DFT results

1. NaZr2(AsO4)3 [R-3c]: r2SCAN net spin moment 0.0 μ_B/atom